* wurtzite GaN, platinum replacing gallium, charge -1, 2 unpaired electrons, no free-carrier scattering, averaged over directions: PBEsol (partly with r2SCAN force constants) + T-matrix and Boltzmann transport (remark: the same calculation in r2SCAN missed its lab check on dopants that give free carriers; the defect's scattering is probably a little low; leaves out scattering by the defect's spin or reorientation) critical defect density n_c for a 10% loss of lattice thermal conductivity (LTC) at 300 K 1.1e+18 cm⁻³, critical defect density n_c for a 50% loss of lattice thermal conductivity (LTC) at 300 K 2.6e+19 cm⁻³